Q: What does MS0 give for Pr₂Zr₂O₅S₂ in I4/mmm, no. 139?
A: The net magnetic moment is 0.36 μB per atom.

Q: What does SevenNet-0 (machine-learned potential) give for AgPt₂Cu in Pmmm, no. 47?
A: The formation energy is -0.04 eV per atom.